Calculated properties

Compound & Space group & Case & Functional & Remark & Result \\
\hline
Cu$_{8}$In & I4/mmm & (100) surface plane, 3.9 Å thick film & GGA-PBEsol & doubtful & work function 4.37 eV \\
SrAu$_{2}$SnSe$_{4}$ & I222 & - & r²SCAN & - & mean electron mass 0.41 electron masses \\
Al8Mn4Y & I4/mmm, tetragonal & - & r²SCAN & - & density of states within about 0.4 eV of the Fermi level 0.581 states/eV per atom \\
Ni9Al3C & P4/mmm & - & r²SCAN & - & density of states within about 0.4 eV of the Fermi level 0.582 states/eV per atom \\